DFT results

Task: estimate the harmonic transition-state theory on optB88-vdW//rev-vdW-DF2 result for RhCl(CO)2* + BH2* → Rh(CO)2* + BH2Cl* on Rh(111) (remark: the same calculation in rev-vdW-DF2 missed its lab check on barriers; a ligand is bound by another atom than usual).
Answer: log10 of the reverse reaction rate per site in s⁻¹ at unit coverages and 300 °C 9.3

Task: estimate the harmonic transition-state theory on optB88-vdW//rev-vdW-DF2 result for the reaction Ru(cymene)(tmm)* → Ru(cyclo[C(CH(CH3)2)CHCHC(CH2)CHCH])(tmm)* + H* on Ru(0001) (cymene: p-cymene, tmm: trimethylenemethane) (remark: the same calculation in rev-vdW-DF2 missed its lab check on barriers; an adsorbate's ring lies on the surface, and has nearly left its metal).
Answer: log10 of the reverse reaction rate per site in s⁻¹ at unit coverages and 300 °C -16.7

Task: estimate the harmonic transition-state theory on rev-vdW-DF2 result for the elementary step Si2H6(ads) + Cl(ads) → SiH3SiH2(ads) + HCl(ads) on NiSi(111) (Ni/Si termination) precovered with 6.9 Cl atoms/nm² (A = 1.16 nm²) (remark: this method missed its lab check on clean surfaces' barriers; the surface itself rearranges).
Answer: log10 of the reverse reaction rate per site in s⁻¹ at unit coverages and 300 °C 3.3

Q: What does harmonic transition-state theory on optB88-vdW//rev-vdW-DF2 give for the decomposition of surface-bound N2O to surface-bound NO and N on Ir(111) with 7.8 coadsorbed Cl atoms per nm² (A = 1.03 nm²) (remark: the same calculation in rev-vdW-DF2 missed its lab check on clean surfaces' barriers; the layer rearranges into a higher form than its reference, and a lower one may exist; the search may have missed a lower arrangement of the layer; an earlier saddle may be higher)?
A: The log10 of the reverse reaction rate per site in s⁻¹ at unit coverages and 300 °C is 2.1.